DFT results

1. Ge2H8NO2P [P21/c]: rVV10 (remark: doubtful: it relaxed to a cell whose proportions differ from the given one's by over 8%) lowest Γ-point phonon frequency excluding acoustic modes (imaginary reported as negative) 28.89 cm-1